DFT results

When Mn_Cu in rhombohedral perovskite CuLaO₃ (1 in 8) is calculated with HSE12, the net spin magnetization integrated over the cell is 4 μ_B and the largest on-site spin moment is 2.652 μ_B.